At the ωB97M-V/SMD//B3LYP-D4 level, Si–Br bond cleavage by F⁻ in Si(SiH3)3–Br (a cluster model of halogen-etched silicon) in aqueous solution (microsolvated by 4 extra waters, 1 mol/L etchant, associative route) (remark: this method missed its lab check; rough, as its top isn't a saddle) shows an in vacuo electronic energy contribution to the free energy of activation at 25 °C of -66.6 kJ/mol, a ΔΔG‡_solv (continuum model, 25 °C) of 34.1 kJ/mol, a ZPE contribution to ΔG‡ at 25 °C of 4.0 kJ/mol, a thermal enthalpy correction to ΔG‡ (excluding ZPE) at 25 °C of 4.1 kJ/mol and a −TΔS‡ at 25 °C of 46.6 kJ/mol.
According to ωB97M-V/SMD//B3LYP-D4, the aqueous cleavage of the Si-O bond of Si((CH2)3NH2)(OH)2-OSiH3 (a cluster model of a low-k film or a silane's monolayer) by acid hydrolysis with H3O⁺ (microsolvated by 3 extra waters, 1 mol/L etchant, associative route) (remark: this method missed its lab check) has an in vacuo electronic energy contribution to the free energy of activation at 25 °C of 180.0 kJ/mol, a ΔΔG‡_solv (continuum model, 25 °C) of -101.0 kJ/mol, a ZPE contribution to ΔG‡ at 25 °C of 2.4 kJ/mol, a thermal enthalpy correction to ΔG‡ (excluding ZPE) at 25 °C of -4.7 kJ/mol and a −TΔS‡ at 25 °C of 12.4 kJ/mol.
According to ωB97M-V/SMD//B3LYP-D4, H3O⁺-assisted hydrolysis of the Hf–N bond of HfF3-NH2 (a model cluster for the oxidized hafnium nitride surface) in water (1 M etchant, +3 explicit H2O, hydrolytic cleavage) (remark: this method missed its lab check; the metal has fewer neighbors than in many solids, so may react far more easily than its film; the metal may hold too few waters; ωB97M-V's barriers on metals are below measured ones) has an in vacuo electronic energy contribution to the free energy of activation at 25 °C of 38.1 kJ/mol, a ΔΔG‡_solv (continuum model, 25 °C) of 10.3 kJ/mol, a ZPE contribution to ΔG‡ at 25 °C of -5.2 kJ/mol, a thermal enthalpy correction to ΔG‡ (excluding ZPE) at 25 °C of 0.2 kJ/mol and a −TΔS‡ at 25 °C of -0.2 kJ/mol.
According to ωB97M-V/SMD//B3LYP-D4, the aqueous cleavage of the Si-N bond of SiH3-NHSiH3 (a cluster model of hydrogen-rich nitride or polysilazane) by F⁻ (microsolvated by 3 extra waters, 1 mol/L etchant, associative route) (remark: this method missed its lab check; rough, as its top isn't a saddle; ωB97M-V's Si-N barriers are far below those from measured etch rates) has an in vacuo electronic energy contribution to the free energy of activation at 25 °C of -6.8 kJ/mol, a ZPE contribution to ΔG‡ at 25 °C of 0.4 kJ/mol and a thermal enthalpy correction to ΔG‡ (excluding ZPE) at 25 °C of -0.2 kJ/mol.
At the ωB97M-V/SMD//B3LYP-D4 level, Si cluster model Si(SiH3)3-H undergoing Si-H oxidation by aqueous HO2⁻ (etchant conc. 1 M, multistep oxidation, 0 extra explicit H2O) (remark: this method missed its lab check; B3LYP-D4 and ωB97M-V disagree, so the saddle may be misplaced; probably too high, as this functional overestimates saddles with a long O-O bond; with so few waters the barrier may be far off) shows an in vacuo electronic energy contribution to the free energy of activation at 25 °C of 95.8 kJ/mol, a ΔΔG‡_solv (continuum model, 25 °C) of -12.9 kJ/mol, a ZPE contribution to ΔG‡ at 25 °C of -7.7 kJ/mol, a thermal enthalpy correction to ΔG‡ (excluding ZPE) at 25 °C of -0.4 kJ/mol and a −TΔS‡ at 25 °C of 0.8 kJ/mol.
At the ωB97M-V/SMD//B3LYP-D4 level, the wet-etch step in which water cleaves the Sn-O bond of SnF3-OSi(OH)3 (cluster model of Sn silicate) (3 extra explicit H2O, pure water, hydrolysis reaction) (remark: this method missed its lab check; the metal has fewer neighbors than in many solids, so may react far more easily than its film; the metal may hold too few waters; ωB97M-V's barriers on metals are below measured ones; forms with a further bridge, which can be much lower, were left out) shows an in vacuo electronic energy contribution to the free energy of activation at 25 °C of 27.9 kJ/mol, a ΔΔG‡_solv (continuum model, 25 °C) of 33.8 kJ/mol, a ZPE contribution to ΔG‡ at 25 °C of -1.0 kJ/mol, a thermal enthalpy correction to ΔG‡ (excluding ZPE) at 25 °C of 0.1 kJ/mol and a −TΔS‡ at 25 °C of 0.5 kJ/mol.
According to ωB97M-V/SMD//B3LYP-D4, the reaction of F⁻ with SiH3-SiH3 in water breaking the Si-Si bond (cluster model of Si) (microsolvated by 6 extra waters, 1 mol/L etchant, associative route) (remark: this method missed its lab check; rough, as its top isn't a saddle) has an in vacuo electronic energy contribution to the free energy of activation at 25 °C of 34.4 kJ/mol, a ΔΔG‡_solv (continuum model, 25 °C) of 9.7 kJ/mol, a ZPE contribution to ΔG‡ at 25 °C of -3.2 kJ/mol, a thermal enthalpy correction to ΔG‡ (excluding ZPE) at 25 °C of 5.7 kJ/mol and a −TΔS‡ at 25 °C of 33.8 kJ/mol.
At the ωB97M-V/SMD//B3LYP-D4 level, the breaking of the Si-O bond in a cluster model of SiO2, Si(OH)3-OSiH3, on reaction with H3PO4 in the aqueous phase (microsolvated by 2 extra waters, 1 mol/L etchant, associative route) (remark: this method missed its lab check) shows an in vacuo electronic energy contribution to the free energy of activation at 25 °C of -1.6 kJ/mol, a ΔΔG‡_solv (continuum model, 25 °C) of 1.3 kJ/mol, a ZPE contribution to ΔG‡ at 25 °C of 6.1 kJ/mol, a thermal enthalpy correction to ΔG‡ (excluding ZPE) at 25 °C of -4.0 kJ/mol and a −TΔS‡ at 25 °C of 62.5 kJ/mol.
At the ωB97M-V/SMD//B3LYP-D4 level, the NH3-aided Si-O hydrolysis step of Si(OH)2-O within the SiO2-model ring Si(OH)2O(SiH2O)4, in water (microsolvated by 3 extra waters, 1 mol/L etchant, associative route) (remark: this method missed its lab check) shows an in vacuo electronic energy contribution to the free energy of activation at 25 °C of 7.2 kJ/mol, a ΔΔG‡_solv (continuum model, 25 °C) of -29.6 kJ/mol, a ZPE contribution to ΔG‡ at 25 °C of 16.0 kJ/mol, a thermal enthalpy correction to ΔG‡ (excluding ZPE) at 25 °C of -4.1 kJ/mol and a −TΔS‡ at 25 °C of 66.1 kJ/mol.
According to ωB97M-V/SMD//B3LYP-D4, OH⁻-induced splitting of Si(OH)F2-OSiH3 (SiO2 model cluster) at its Si–O bond under aqueous conditions (microsolvated by 2 extra waters, 1 mol/L etchant, associative route) (remark: this method missed its lab check) has an in vacuo electronic energy contribution to the free energy of activation at 25 °C of 35.2 kJ/mol, a ΔΔG‡_solv (continuum model, 25 °C) of 28.5 kJ/mol, a ZPE contribution to ΔG‡ at 25 °C of -7.2 kJ/mol, a thermal enthalpy correction to ΔG‡ (excluding ZPE) at 25 °C of 0.2 kJ/mol and a −TΔS‡ at 25 °C of -2.4 kJ/mol.
At the ωB97M-V/SMD//B3LYP-D4 level, aqueous cleavage of the Ge-O bond in Ge(GeH3)(OH)2-OGeH3 (cluster model of germanium's native oxide) by H3PO4 (microsolvated by 3 extra waters, 1 mol/L etchant, associative route) (remark: this method missed its lab check) shows an in vacuo electronic energy contribution to the free energy of activation at 25 °C of -66.6 kJ/mol, a ΔΔG‡_solv (continuum model, 25 °C) of 46.2 kJ/mol, a ZPE contribution to ΔG‡ at 25 °C of 4.5 kJ/mol, a thermal enthalpy correction to ΔG‡ (excluding ZPE) at 25 °C of -4.4 kJ/mol and a −TΔS‡ at 25 °C of 67.9 kJ/mol.
At the ωB97M-V/SMD//B3LYP-D4 level, Nb–N bond cleavage in NbO(OH)2-NHNbO(OH)2 (a cluster model of an oxidized niobium nitride surface) by H3PO4 in aqueous solution (plus 3 explicit H2O, etchant conc. 1 M, route beginning with attachment of the incoming group to the metal) (remark: this method missed its lab check; the metal has fewer neighbors than in many solids, so may react far more easily than its film; the metal may hold too few waters; ωB97M-V's barriers on metals are below measured ones; forms with a further bridge, which can be much lower, were left out) shows an in vacuo electronic energy contribution to the free energy of activation at 25 °C of 32.7 kJ/mol, a ΔΔG‡_solv (continuum model, 25 °C) of -7.5 kJ/mol, a ZPE contribution to ΔG‡ at 25 °C of 2.3 kJ/mol, a thermal enthalpy correction to ΔG‡ (excluding ZPE) at 25 °C of 0.1 kJ/mol and a −TΔS‡ at 25 °C of 1.3 kJ/mol.